First-principles data

Q: What does r2SCAN+rVV10 give for a free-standing (111) film of 6 cation layers cut from monoclinic (P21/c) HfO2 (bare, doped with 1 Al for Hf and 1 interstitial H per 49 Å² cell, dopants in the second cation layer) (remark: not checked against measurements)?
A: The dissolution energy of aluminium from α-alumina and H2O, with monoclinic HfO2 as by-product is 0.854 eV per Al and the change in the vacuum level difference across the slab relative to the undoped slab (surface closer to the dopants minus surface farther away) is -0.02 eV.